{"compound": "Rh4ZnAl3", "space_group": "No. 47", "system": "neutral Zn vacancy (V_Zn), Zn-rich regime", "method": "r2SCAN", "formation energy [eV]": 2.37}
{"compound": "VCrAlC", "space_group": "No. 164", "system": "neutral C vacancy (Vac_C), C-rich regime", "method": "r2SCAN", "formation energy [eV]": 0.90}
{"compound": "K2AuI", "space_group": "No. 141", "system": "neutral I vacancy (V_I), I-rich regime", "method": "r2SCAN+rVV10", "formation energy [eV]": 3.55}
{"compound": "MgHgCd2S4", "space_group": "I-42m", "system": "neutral Cd vacancy, Cd-rich", "method": "r2SCAN+rVV10", "formation energy [eV]": 4.23}
{"compound": "AgIr2S4", "space_group": "No. 227", "system": "neutral S vacancy (V_S), S-rich regime", "method": "r2SCAN", "formation energy [eV]": 2.42}
{"compound": "Bi3InS6", "space_group": "P21/m", "system": "neutral S vacancy, S-rich", "method": "HSE06+D3", "formation energy [eV]": 1.69}
{"compound": "Ag2GaAlTe4", "space_group": "No. 82", "system": "neutral Al vacancy (V_Al), Al-rich regime", "method": "r2SCAN+rVV10", "formation energy [eV]": 3.05}
{"compound": "Sc5HfRh6", "space_group": "No. 65", "system": "neutral Hf vacancy (V_Hf), Hf-rich regime", "method": "r2SCAN", "formation energy [eV]": 2.68}
{"compound": "Li2Ag6Al", "space_group": "No. 136", "system": "neutral Li vacancy (V_Li), Li-rich regime", "method": "r2SCAN", "formation energy [eV]": 1.25}
{"compound": "Cd2FeSbO6", "space_group": "No. 146", "system": "neutral O vacancy (V_O), O-rich regime", "method": "r2SCAN+U", "formation energy [eV]": 3.68}
{"compound": "Sr14Nb6O29", "space_group": "No. 1", "system": "neutral O vacancy (V_O), O-rich regime", "method": "HSE06", "formation energy [eV]": 5.25}
{"compound": "AgAsO3", "space_group": "No. 148", "system": "neutral O vacancy (V_O), O-rich regime", "method": "r2SCAN", "formation energy [eV]": 3.08}